Computed values

DFT-r2SCAN run on K₃Ga₂(PO₄)₃ (space group Pna2₁) finished: Bader volume averaged over K sites = 20.6 Å3, Bader volume averaged over Ga sites = 8.7 Å3, Bader volume averaged over P sites = 2.9 Å3, Bader volume averaged over O sites = 17.9 Å3